Task: estimate the LDA result for Ba$_{3}$AsPS$_{8}$ (space group #156) (remark: doubtful: it includes the strain energy of another functional's geometry).
Answer: alloy formation enthalpy from the P-3m1 parent compounds Ba$_{3}$P$_{2}$S$_{8}$ and Ba$_{3}$As$_{2}$S$_{8}$ 1.998 meV per atom